Simulation summary

Ti5NbIr6 (Immm), neutral Ir vacancy (next to 5 Ir, 2 Nb and 6 Ti), 24-atom cell, from the pure elements / HSE06 hybrid DFT (remark: doubtful: it includes the strain energy of another functional's geometry) / energy of formation: 3.7 eV
ordered Sn0.125Ge0.625Si0.25 (Amm2, no. 38), neutral Ge vacancy (V_Ge) (site 2 of 4), pure-element reservoirs, 32-atom supercell / HSE06 hybrid DFT (remark: doubtful: it includes the strain energy of another functional's geometry) / energy of formation: 3.2 eV
Hg3Se4Tl2 (C2/c, no. 15), neutral Hg antisite on the Tl site (Hg_Tl), pure-element reservoirs, 36-atom supercell / r²SCAN+SOC (remark: doubtful: it includes the strain energy of another functional's geometry) / energy of formation: 1.3 eV
Pt3SSe3Te2 (Cm, no. 8), neutral Pt vacancy (V_Pt) (next to 5 Se and 1 Te), pure-element reservoirs, 27-atom supercell / rev-vdW-DF2 (remark: doubtful: it includes the strain energy of another functional's geometry) / energy of formation: 1.9 eV
MgLaCuZn (F-43m), neutral Mg vacancy, 32-atom cell, from the pure elements / HSE06 hybrid DFT (remark: doubtful: it includes the strain energy of another functional's geometry) / energy of formation: 1.8 eV
Br2Se2Zr (C2/m, no. 12), neutral Se vacancy (V_Se) (site 2 of 2), pure-element reservoirs, 30-atom supercell / r²SCAN+D3(BJ) / energy of formation: 0.4 eV
Ga4MnNi3Y2 (P-4m2, no. 115), neutral Ga vacancy (V_Ga) (site 2 of 3), pure-element reservoirs, 30-atom supercell / r2SCAN meta-GGA / energy of formation: 1.9 eV
Al2Ga3In2N7 (Cm, no. 8), neutral N vacancy (V_N) (next to 3 Ga and 1 In), pure-element reservoirs, 42-atom supercell / PET-OMat-S (machine-learned potential) / energy of formation: 2.0 eV
InNTi2 (R3m, no. 160), neutral interstitial H atom (H_i), pure-element reservoirs, 28-atom supercell / DFT-LDA (remark: doubtful: it includes the strain energy of another functional's geometry) / energy of formation: -0.5 eV
LuO6Sc2Y (R3, no. 146), neutral native Sc interstitial (Sc_i), pure-element reservoirs, 40-atom supercell / MACE-MPA-0+D3(BJ) (machine-learned potential) / energy of formation: 1.0 eV
PtTa (Pmma, no. 51), neutral Ta vacancy (V_Ta) (site 2 of 2), tantalum-rich, 24 atoms/cell / r²SCAN+SOC (remark: doubtful: it includes the strain energy of another functional's geometry) / energy of formation: 2.4 eV
C2InSnY4 (P-6m2, no. 187), neutral native Sn interstitial (Sn_i), pure-element reservoirs, 32-atom supercell / OFR2 (remark: doubtful: it includes the strain energy of another functional's geometry) / energy of formation: -1.2 eV
Bi2Sb2Se3Te3, neutral Sb antisite on the Te site (Sb_Te) (6-fold site) in a sheet, pure-element reservoirs, 20-atom supercell / r2SCAN meta-GGA / energy of formation: 1.2 eV
ordered Ba0.75Ca0.25Te (P2/c, no. 13), neutral Ba vacancy (V_Ba) (site 2 of 3), pure-element reservoirs, 32-atom supercell / HSE06 hybrid DFT (remark: doubtful: it includes the strain energy of another functional's geometry) / energy of formation: 6.8 eV
ordered Cd0.625Zn0.375Se (P3m1, no. 156), neutral Se vacancy (V_Se) (site 4 of 8), pure-element reservoirs, 48-atom supercell / DFT (PBEsol) / energy of formation: 2.4 eV
In3Ga3As2Sb4 (Cm), neutral As vacancy (next to 3 Ga and 1 In), 36-atom cell, from the pure elements / r²SCAN+D4 (remark: doubtful: it includes the strain energy of another functional's geometry) / energy of formation: 2.8 eV
Al4LaRhSi2 (P4/mmm, no. 123), neutral interstitial C atom (C_i), pure-element reservoirs, 32-atom supercell / r2SCAN meta-GGA / energy of formation: 2.0 eV
Mg2Pt9Zr (P4/mmm, no. 123), neutral Mg vacancy (V_Mg), pure-element reservoirs, 24-atom supercell / r2SCAN meta-GGA / energy of formation: 3.4 eV
KBaVF6 (P3m1), neutral Cu interstitial, 27-atom cell, from the pure elements / GAM (remark: doubtful: it includes the strain energy of another functional's geometry) / energy of formation: 3.0 eV
AlCaCuZn (R3m, no. 160), neutral Ca antisite on the Al site (Ca_Al), pure-element reservoirs, 32-atom supercell / r2SCAN meta-GGA / energy of formation: 1.9 eV
Ni2Rh3 (I4/mmm, no. 139), neutral Rh vacancy (V_Rh) (next to 4 Ni and 8 Rh), nickel-rich, 25 atoms/cell / r2SCAN meta-GGA / energy of formation: 1.7 eV
AsGa2In2P3 (P1, no. 1), neutral Ga vacancy (V_Ga) (site 4 of 4), pure-element reservoirs, 32-atom supercell / HSE06 hybrid DFT (remark: doubtful: it includes the strain energy of another functional's geometry) / energy of formation: 4.5 eV
AlAs8Ga3In4 (Pm, no. 6), neutral In vacancy (V_In) (site 3 of 4), pure-element reservoirs, 32-atom supercell / DFT (PBEsol) (remark: doubtful) / energy of formation: 3.2 eV
Ge3In2N8Zn3 (Cmm2, no. 35), neutral Zn antisite on the Ge site (Zn_Ge) (site 1 of 2), pure-element reservoirs, 32-atom supercell / r2SCAN meta-GGA / energy of formation: 0.0 eV
ordered Sc0.5In0.5N (P1, no. 1), neutral native Sc interstitial (Sc_i), pure-element reservoirs, 24-atom supercell / TPSS (remark: doubtful: it includes the strain energy of another functional's geometry) / energy of formation: 1.4 eV
I4Tl2Zn (P2_1, no. 4), neutral Zn vacancy (V_Zn), pure-element reservoirs, 28-atom supercell / DFT-LDA (remark: doubtful: it includes the strain energy of another functional's geometry) / energy of formation: 3.1 eV
Cd5S3Se3Zn (Pm, no. 6), neutral Cd vacancy (V_Cd) (site 4 of 5), pure-element reservoirs, 24-atom supercell / PET-MAD-S 1.6 (machine-learned potential) / energy of formation: 3.8 eV
Nb2Pd5Ru (Pbam, no. 55), neutral interstitial O atom (O_i), pure-element reservoirs, 32-atom supercell / OFR2 (remark: doubtful: it includes the strain energy of another functional's geometry) / energy of formation: -1.0 eV
Ba2Pd6BSb (C2/m), neutral Pd vacancy, 30-atom cell, from the pure elements / r2SCAN meta-GGA / energy of formation: 1.0 eV
Cd2Hg3STe4 (Cm), neutral Cd-on-Hg antisite (site 2 of 3), 30-atom cell, from the pure elements / DFT (PBEsol) (remark: doubtful: it includes the strain energy of another functional's geometry) / energy of formation: -0.4 eV
F6Li2MgMn (R3, no. 146), neutral Mn antisite on the Mg site (Mn_Mg), pure-element reservoirs, 40-atom supercell / HSE06 hybrid DFT (remark: doubtful: it includes the strain energy of another functional's geometry) / energy of formation: 2.5 eV
ZrRhAs (P31m), neutral As vacancy (next to 3 Rh and 6 Zr), 27-atom cell, from the pure elements / r²SCAN+rVV10 (remark: doubtful: it includes the strain energy of another functional's geometry) / energy of formation: 4.2 eV